Simulation summary

At the r2SCAN ΔSCF on r2SCAN+rVV10 geometries level, a surface Mo atom (bonded to O and 10 Mo, and to O of the adsorbate; 1.1 Å below the adsorbate-free surface's top heavy atom) beside intact adsorbed iPrOH on half-monolayer (2×1) phase of O in triply coordinated sites on Mo(110) (coverage 0.89 per nm²) shows a core-level Mo 3d5/2 binding energy (from the Fermi level, calibrated to one measured line) of 228.19 eV, a core-level Mo 3d5/2 binding-energy shift (relative to the substrate's own line) of 0.30 eV, an initial-state part of the Mo 3d5/2 shift (relative to the substrate's own line) of 0.43 eV and a final-state (screening) part of the Mo 3d5/2 shift (relative to the substrate's own line) of -0.13 eV.